Calculated properties

Q: What does GGA-PBE give for titanium orthosilicate in Cmmm, no. 65 (+0.8% (001) biaxial strain) (remark: doubtful)?
A: The mean high-frequency relative permittivity is 5.775.

Q: What does LDA give for CuAu-ordered GaAlAs2 in P-4m2, no. 115 (remark: doubtful)?
A: The mean high-frequency relative permittivity is 11.38.

Q: What does r2SCAN+D3(BJ) give for PdLi2O2 in Immm, no. 71 (+1% (100) biaxial strain)?
A: The mean high-frequency relative permittivity is 4.856.

Q: What does GGA-PBEsol give for Al4Sb3P in P-43m, no. 215 (uniaxial [111] strain of +3%) (remark: doubtful)?
A: The mean high-frequency relative permittivity is 11.70.

Task: estimate the GGA-PBEsol result for Zn5MgO6 in R3, no. 146 (remark: doubtful).
Answer: mean high-frequency relative permittivity 4.668 and direction-averaged n(0) 2.160

Task: estimate the GGA-PBEsol result for Ga6PAs5 in P3m1 (remark: doubtful).
Answer: mean high-frequency relative permittivity 15.48 and direction-averaged n(0) 3.935

Q: What does GGA-PBE give for ScBN2 in P3m1, no. 156?
A: The mean high-frequency relative permittivity is 7.579.

Task: estimate the LDA result for InAlN2 in P3m1 (-1.5% biaxial strain in the (0001) plane) (remark: doubtful).
Answer: mean high-frequency relative permittivity 6.090

Task: estimate the GGA-PBE result for ScGaN2 in Pmmn (on the lattice of ScInN2) (remark: doubtful).
Answer: mean high-frequency relative permittivity 10.71 and direction-averaged n(0) 3.273

Task: estimate the GGA-PBEsol result for TiGeO4 in Cmmm (-0.5% biaxial strain in the (010) plane) (remark: doubtful).
Answer: mean high-frequency relative permittivity 5.944

Q: What does r²SCAN give for Ti3SnO8 in Immm?
A: The mean high-frequency relative permittivity is 6.092 and the direction-averaged n(0) is 2.468.

Q: What does GGA-PBE give for B1 aluminum nitride?
A: The mean high-frequency relative permittivity is 5.185, the direction-averaged n(0) is 2.277 and the birefringence (ne − no) is 0.000.
Measurements on AlN (P63mc) find an electronic permittivity of 4.6. Measurements on AlN (wurtzite, P63mc) find a refractive index of 2.15 (300 K, infrared).

Q: What does GGA-PBE give for cubic barium titanium oxide?
A: The mean high-frequency relative permittivity is 6.574, the direction-averaged n(0) is 2.564 and the birefringence (ne − no) is 0.000.
Experimentally, it has a refractive index of 2.4 (cubic, single crystal, approximate, above Curie point, interferometry). Experimentally, BaTiO3 (P4mm) has an electronic permittivity of 5.4. Experimentally, BaTiO3 (phase not stated) has a size of the birefringence of 0.056 (single crystal, at 546 nm, flux-grown, ferroelectric phase).

Task: estimate the GGA-PBE result for alpha-cesium chloride in Pm-3m, no. 221 (+0.75% (001) biaxial strain).
Answer: mean high-frequency relative permittivity 2.724, direction-averaged n(0) 1.650 and birefringence (ne − no) -0.002
When unstrained CsCl (Pm-3m) is measured, the electronic permittivity is 2.6 (square of refractive index) and the refractive index is 1.64 (at 589.3 nm).

Task: estimate the GGA-PBEsol result for Pt2Ti2GeSi in P-4m2, no. 115 (-0.75% (001) biaxial strain) (remark: doubtful).
Answer: mean high-frequency relative permittivity 18.50 and direction-averaged n(0) 4.302

Task: estimate the GGA-PBEsol result for zinc(II) selenide (remark: doubtful).
Answer: mean high-frequency relative permittivity 7.435 and direction-averaged n(0) 2.727
In the lab, ZnSe (F-43m) shows an electronic permittivity of 5.9 (cubic) and a refractive index of 2.62.